Q: What does r²SCAN give for monoclinic K6GaBAs4 (#5)?
A: The formation energy per atom is -0.52 eV per atom.

Task: estimate the r²SCAN result for monoclinic ordered ZnSn0.75Si0.25P2 (#5) ((001) in-plane biaxial strain of +1.2%).
Answer: electron effective mass 0.29 m₀